Computed values

compound, space group, system, method, remark, result
MgHg5SeTe5, P1, -, N12, -, calculated occupied-unoccupied gap 0.000 eV
Cd2HgS3, P63mc, "neutral hydrogen interstitial (H_i), calculated in a cell of 36 atoms", DFT-HSE06, -, calculated occupied-unoccupied gap 0.000 eV
YSc5InN7, R3m, "Mn substituting for Sc (site 2 of 5), 1 in 15", DFT-HSE06, -, calculated occupied-unoccupied gap 1.180 eV; total magnetization of the cell 4 Bohr magnetons; largest local magnetic moment (spin contribution) 3.729 Bohr magnetons
MgCd2Se3, C2/m, -, optPBE-vdW, -, calculated occupied-unoccupied gap 0.019 eV
Sn5Ge4Si3, P3m1, "germanium-site aluminum (Al_Ge) (next to 1 Ge and 3 Sn), 1 in every 12 substituted", DFT-r2SCAN, -, calculated occupied-unoccupied gap 0.000 eV
herzenbergite (SnS), -, "tin-site iridium (Ir_Sn), 1 in every 16 substituted", DFT (LDA), -, calculated occupied-unoccupied gap 0.000 eV
hexagonal-diamond Ge, P63/mmc, "Be substituting for Ge, 25% Be", DFT (LDA), -, calculated occupied-unoccupied gap 0.000 eV
In3Ga4AsSb6, Cm, "neutral indium on the antimony site (In_Sb) (site 1 of 6), calculated in a cell of 42 atoms", DFT-r2SCAN, "doubtful: the moment doesn't fit the electron count, so bands are partly filled on this k-mesh", calculated occupied-unoccupied gap 0.000 eV
Pb2AuI7, P-1, -, DFT (LDA), -, calculated occupied-unoccupied gap 0.932 eV
stishovite (SiO2), P42/mnm, "Au substituting for Si, 1 in 16", DD-r²SCANH, -, calculated occupied-unoccupied gap 3.821 eV; total magnetization of the cell 1 Bohr magnetons; largest local magnetic moment (spin contribution) 0.499 Bohr magnetons
ordered Mg0.25Zn0.75O, Pmc21, "oxygen-site nitrogen (N_O) (site 3 of 4), 1 in every 16 substituted", DFT-HSE06, -, calculated occupied-unoccupied gap 1.521 eV; total magnetization of the cell 1 Bohr magnetons; largest local magnetic moment (spin contribution) 0.529 Bohr magnetons
Ga4Al2AsSb5, P3m1, "antimony-site bismuth (Bi_Sb) (site 3 of 5), 1 in every 20 substituted", DFT-PBEsol, -, calculated occupied-unoccupied gap 0.000 eV
monoclinic ZrO2, -, "zirconium-site rhodium (Rh_Zr), 1 in every 8 substituted", DD-RSH-CAM, -, calculated occupied-unoccupied gap 3.518 eV; total magnetization of the cell 1 Bohr magnetons; largest local magnetic moment (spin contribution) 0.690 Bohr magnetons
Cr3GaHfSe8, R3m, "neutral selenium monovacancy (V_Se) (next to 2 Cr and 1 Hf), calculated in a cell of 26 atoms", DFT-PBEsol, "doubtful: the moment doesn't fit the electron count, so bands are partly filled on this k-mesh", calculated occupied-unoccupied gap 0.000 eV
InSbSe2, R-3m, -, DFT-HSE06, -, calculated occupied-unoccupied gap 0.000 eV
FrAuSe, Cmcm, "gold-site mercury (Hg_Au), 12.5% Hg-doped", DD-r²SCANH, -, calculated occupied-unoccupied gap 1.815 eV; total magnetization of the cell 1 Bohr magnetons; largest local magnetic moment (spin contribution) 0.225 Bohr magnetons
wolframite-type InVO4, -, "indium-site germanium (Ge_In), 1 in every 4 substituted", DFT-r2SCAN, -, calculated occupied-unoccupied gap 0.606 eV
La4Y2O9, Cm, "neutral lanthanum monovacancy (V_La) (site 1 of 4), calculated in a cell of 30 atoms", DD-RSH-CAM, -, calculated occupied-unoccupied gap 3.872 eV; total magnetization of the cell 3 Bohr magnetons; largest local magnetic moment (spin contribution) 0.862 Bohr magnetons
ordered Ga0.625Al0.375P0.625As0.375, Pm, "neutral gallium on the arsenic site (Ga_As) (site 1 of 3), calculated in a cell of 32 atoms", DFT-r2SCAN, "doubtful: the moment doesn't fit the electron count, so bands are partly filled on this k-mesh", calculated occupied-unoccupied gap 0.000 eV
Ba2MnS3, Pnma, "neutral Ba vacancy (10-fold site), 48-atom cell", B3LYP, "not the ground state; doubtful: the k-mesh, or the interpolation on it, may be too coarse", calculated occupied-unoccupied gap 0.245 eV
kesterite-type Cu2ZnGeS4, -, "germanium-site gold (Au_Ge), 1 in every 5 substituted", optB88-vdW, -, calculated occupied-unoccupied gap 0.000 eV
Ag2CdSnS2Se2, C2, "selenium-site bromine (Br_Se), 1 in every 8 substituted", DFT-HSE06, -, calculated occupied-unoccupied gap 0.000 eV
kaliochalcite (KH3Cu2S2O10), -, "copper-site gold (Au_Cu), 1 in every 4 substituted", DSH, -, calculated occupied-unoccupied gap 4.369 eV; largest local magnetic moment (spin contribution) 0.900 Bohr magnetons
Ga2SbBi, P-4m2, -, HSEsol, -, calculated occupied-unoccupied gap 0.200 eV